Calculated properties

tetragonal manganous sulfide (MnS) in I-4m2, #119, +1% biaxial strain in the (001) plane
functional: HSE
calculated E$_{g}$: 3.33 eV